First-principles data

Compound  Symmetry  Functional  Remark  Formation energy [eV atom⁻¹]
AlTaTe₄  P6̄m2, no. 187  MACE-MPA-0 (machine-learned potential)  doubtful: it includes the strain energy of another functional's geometry  -0.21